{"formula": "RuHCl(CO)3 adsorbed on Ru(0001)", "xc": "rev-vdW-DF2", "remark": "a ligand is bound by another atom than usual; some starts fell apart, so it may be short-lived", "r_max(C–O), adsorbate-internal bonds [Å]": 1.24, "Ru–O bond length in the adsorbate [Å]": 2.29, "Ru–Cl bond length in the adsorbate [Å]": 2.52, "Ru–H bond length in the adsorbate [Å]": 1.71}
{"formula": "SiCl2OC(CH3)(CHC(CH3)(O)) adsorbed on the Si termination of IrSi(011) (unit cell with b < a < c)", "xc": "rev-vdW-DF2", "remark": "some starts fell apart, so it may be short-lived", "r_max(C–O), adsorbate-internal bonds [Å]": 1.45, "O–Si bond length in the adsorbate [Å]": 1.64, "r_max(Si–Cl), adsorbate-internal bonds [Å]": 2.32}